Calculated properties

Within r²SCAN on r²SCAN+rVV10 geometries, an S atom (bonded to H and C, and to Hf of the surface; donating an H bond to O) of intact adsorbed BuSH on hydroxylated monoclinic HfO2(-111), with 2.3 terminal OH and 2.3 bridging OH per nm² (coverage 0.76 per nm²) is found to have a Bader charge of S (ground state) of -0.17 e, a Bader charge of S (with the core hole, counting its charge) of -0.14 e and an adsorbate's gain of Bader electrons with the core hole (which overstates the charge transfer) of 0.21.

Within B2GP-PLYP-D3(BJ)//ωB97X-D3(BJ), gaseous GaF2Cl (name: chlorodifluorogallium) is found to have a vertical ionization energy of 12.84 eV.